With DFT (PBE), we obtain for Ti<sub>2</sub>N<sub>2</sub>O [Cmc2<sub>1</sub>] a G<sub>VRH</sub> of 29.41 GPa, a Young's modulus E in the Hill approximation of 80.46 GPa, a VRH Poisson's ratio of 0.368, a longitudinal sound velocity v<sub>l</sub> (polycrystalline) of 7.111 km s⁻¹ and a speed of sound (shear waves, polycrystal) of 3.253 km s⁻¹.